Calculated properties

[a mean-field microkinetic model on rev-vdW-DF2 (worse than guessing on published processes)] thermal ALD of Pt on the Pt(111) surface from alternating pulses of Pt(CH2CHCH2)2 and 1,3-cyclohexadiene (CHD), doses: 10 Pa for 2 s then 100 Pa for 10 s, with 5 s purges, chd: 1,3-cyclohexadiene (remark: this model missed its lab check; the precursor already loosens a ligand as it lands; the model has no sink for the precursor's carbon, so any that stays limits growth; no growth of Pt, with solid C favoured; that may be false, as this functional puts deposition too far uphill): net Pt growth per cycle (200 °C) = 0.00 atoms/nm², net Pt growth per cycle (300 °C) = 0.00 atoms/nm², net Pt growth per cycle (400 °C) = 0.00 atoms/nm²